Simulation summary

PBE-D3(BJ) predicts that the ATS-type SiO2 molecular sieve at 2 bar and 270 K has an energy above the quartz form of 10.2 kJ/mol per T.
PBE-D3(BJ) gives AlPO4 (framework type CAN) at T = 360 K and p = 3.6 bar an energy above the quartz form of 10.4 kJ/mol per T.